Calculated properties

| compound | case | functional | shortest Fe–O bond length, q = +3 [Å] | Δr(Fe) from the lattice site, q = +3 [Å] | shortest Fe–O bond length, q = +2 [Å] | Δr(Fe) from the lattice site, q = +2 [Å] | shortest Fe–O bond length, q = +1 [Å] | Δr(Fe) from the lattice site, q = +1 [Å] |
|---|---|---|---|---|---|---|---|---|
| α-gallium(III) oxide | Fe on the Ga site (Fe_{Ga}) | DD-RSH-CAM | 1.92 | 0.22 | 1.92 | 0.22 | 1.93 | 0.14 |